Computed values

According to PBE, trigonal ordered Zn<sub>0.875</sub>Hg<sub>0.125</sub>S (P3m1, no. 156) has a directional harmonic mean hole mass ⟨1/m<sub>h</sub>*⟩⁻¹ of 0.394 m0.

According to PBE, CdZnTe2 (P3m1) (+1% biaxial strain in the (0001) plane, other dimensions held) has a directional harmonic mean hole mass ⟨1/m<sub>h</sub>*⟩⁻¹ of 0.173 m0, an elastic strain energy of 1.570 meV/atom and a ⟨σ<sub>∥</sub>⟩ (tension positive) of 0.855 GPa.

According to PBEsol, orthorhombic AlYO<sub>3</sub> (Pnma, no. 62) (uniaxial strain ε = +1% along [001]) has a directional harmonic mean hole mass ⟨1/m<sub>h</sub>*⟩⁻¹ of 0.984 m0, an elastic strain energy of 0.845 meV/atom and a uniaxial tensile stress (negative in compression) of 2.886 GPa.

At the PBE level, trigonal Pb<sub>3</sub>S<sub>2</sub>Se (P3m1, no. 156) shows a directional harmonic mean hole mass ⟨1/m<sub>h</sub>*⟩⁻¹ of 0.620 m0.

At the PBEsol level, hexagonal SrKCO<sub>3</sub>F (P-6m2, no. 187) (remark: doubtful) shows a directional harmonic mean hole mass ⟨1/m<sub>h</sub>*⟩⁻¹ of 1.642 m0.

According to r2SCAN, Ga2PAs (Cm) (-2% biaxial strain in the (100) plane) has a directional harmonic mean hole mass ⟨1/m<sub>h</sub>*⟩⁻¹ of 0.203 m0, an elastic strain energy of 10.21 meV/atom and a ⟨σ<sub>∥</sub>⟩ (tension positive) of -3.748 GPa.

At the TASK level, tetragonal BiMnNa (P4/nmm, no. 129) shows a directional harmonic mean hole mass ⟨1/m<sub>h</sub>*⟩⁻¹ of 0.319 m0 and a largest local spin magnetic moment μ<sub>spin</sub> of 4.334 μ_B. When BiMnNa (P4/nmm) is measured, the ordered moment is 4.58 μB (PbFCl type, for Mn, extrapolated to 0 K).

At the rSCAN level, trigonal Ge<sub>2</sub>As<sub>2</sub>Te<sub>5</sub> (P-3m1, no. 164) (+0.8% (0001) biaxial strain) (remark: doubtful: the gap is so narrow that the bands may be inverted) shows a directional harmonic mean hole mass ⟨1/m<sub>h</sub>*⟩⁻¹ of 0.103 m0.

According to r2SCAN+D3(BJ), Mo4SSe7 (P3m1) (-2% biaxial strain in the (0001) plane) has a directional harmonic mean hole mass ⟨1/m<sub>h</sub>*⟩⁻¹ of 1.404 m0, an elastic strain energy of 12.62 meV/atom and a ⟨σ<sub>∥</sub>⟩ (tension positive) of -5.027 GPa.

According to PBE, tetragonal HfAl<sub>2</sub>CaO<sub>6</sub> (P4/mmm, no. 123) (same cell size and shape as SrAl<sub>2</sub>HfO<sub>6</sub>) (remark: doubtful) has a directional harmonic mean hole mass ⟨1/m<sub>h</sub>*⟩⁻¹ of 0.837 m0.

According to PBE, tetragonal SnLiH<sub>3</sub> (P4mm, no. 99) (remark: doubtful: it relaxed to a cell whose proportions differ from the given one's by over 8%) has a directional harmonic mean hole mass ⟨1/m<sub>h</sub>*⟩⁻¹ of 0.114 m0.

According to LDA, Sr2HfPbO6 (Amm2) has a directional harmonic mean hole mass ⟨1/m<sub>h</sub>*⟩⁻¹ of 1.023 m0.

According to PBEsol, a 2D sheet of ZnSn<sub>3</sub>O<sub>4</sub> (biaxially strained in plane by +4.5%) has a directional harmonic mean hole mass ⟨1/m<sub>h</sub>*⟩⁻¹ of 3.032 m0 and an average in-plane stress (tensile positive) of 2.962 N/m.

According to r2SCAN, tetragonal ordered In<sub>0.25</sub>Ga<sub>0.5</sub>Al<sub>0.25</sub>As (P-4m2, no. 115) (uniaxial strain ε = -3.6% along [100]) has a directional harmonic mean hole mass ⟨1/m<sub>h</sub>*⟩⁻¹ of 0.138 m0, an elastic strain energy of 11.31 meV/atom and a uniaxial tensile stress (negative in compression) of -4.227 GPa.

According to optB88-vdW, ZnSiN2 (R-3m) has a directional harmonic mean hole mass ⟨1/m<sub>h</sub>*⟩⁻¹ of 0.681 m0, a Voigt–Reuss–Hill shear modulus of 117.2 GPa, a Hill-averaged Young's modulus of 297.8 GPa, a stiffness matrix element C11 of 499.9 GPa and a stiffness matrix element C12 of 111.5 GPa.

At the r2SCAN level, orthorhombic Sc<sub>2</sub>Se<sub>3</sub> (Pnma, no. 62) (-1% (100) biaxial strain) shows a directional harmonic mean hole mass ⟨1/m<sub>h</sub>*⟩⁻¹ of 0.564 m0, an elastic strain energy of 1.975 meV/atom and a ⟨σ<sub>∥</sub>⟩ (tension positive) of -1.401 GPa.

At the PBE+D3(BJ)-ATM level, tetragonal ordered Ba<sub>0.5</sub>Sr<sub>0.5</sub>HfO<sub>3</sub> (P4/mmm, no. 123) (uniaxial strain ε = -2% along [010]) shows a directional harmonic mean hole mass ⟨1/m<sub>h</sub>*⟩⁻¹ of 1.306 m0, an elastic strain energy of 4.341 meV/atom and a uniaxial tensile stress (negative in compression) of -4.838 GPa.

At the mBJ level, GaAlO3 (Cm) (-3% biaxial strain in the (001) plane, other dimensions held) shows a directional harmonic mean hole mass ⟨1/m<sub>h</sub>*⟩⁻¹ of 3.024 m0.

At the PW91 level, monoclinic ordered Cd<sub>1.5</sub>Mg<sub>0.5</sub>SnO<sub>4</sub> (Pm, no. 6) (+2% (100) biaxial strain) (remark: doubtful) shows a directional harmonic mean hole mass ⟨1/m<sub>h</sub>*⟩⁻¹ of 3.663 m0.

At the PBEsol level, monoclinic ordered Hf<sub>0.5</sub>Ti<sub>0.5</sub>O<sub>2</sub> (Pc, no. 7) shows a directional harmonic mean hole mass ⟨1/m<sub>h</sub>*⟩⁻¹ of 1.152 m0.

According to r2SCAN, a 2D sheet of Mo<sub>2</sub>ZrO<sub>8</sub> (remark: doubtful) has a directional harmonic mean hole mass ⟨1/m<sub>h</sub>*⟩⁻¹ of 5.854 m0.

According to r2SCAN+D3(BJ), monoclinic RuO<sub>4</sub> (C2/c, no. 15) (+1.5% biaxial (100) strain at constant perpendicular cell length) (remark: doubtful) has a directional harmonic mean hole mass ⟨1/m<sub>h</sub>*⟩⁻¹ of 4.335 m0.

At the LDA level, tetragonal ordered PbZr<sub>0.5</sub>Ti<sub>0.5</sub>O<sub>3</sub> (P4mm, no. 99) (+1% biaxial (001) strain at constant perpendicular cell length) shows a directional harmonic mean hole mass ⟨1/m<sub>h</sub>*⟩⁻¹ of 0.514 m0, an elastic strain energy of 2.438 meV/atom and a ⟨σ<sub>∥</sub>⟩ (tension positive) of 3.388 GPa.

At the PBE level, cubic KCsO (F-43m, no. 216) shows a directional harmonic mean hole mass ⟨1/m<sub>h</sub>*⟩⁻¹ of 2.746 m0, a stiffness matrix element C11 of 56.48 GPa, a stiffness matrix element C12 of 7.35 GPa and a stiffness matrix element C44 of -3.09 GPa.